cubic nickel disilicide (Fm-3m), H interstitial, a further low-energy position, H adjacent to 1 Ni and 2 Si, 1.39 Å off the closest undisplaced Si site by r²SCAN -> H LVM energy (lowest of 3 modes, fixed host) 43 meV, energy quantum of the second-highest of the three localised hydrogen vibrations with the host held fixed 164 meV, vibrational quantum hν of H in a rigid host (stiffest of three modes) 183 meV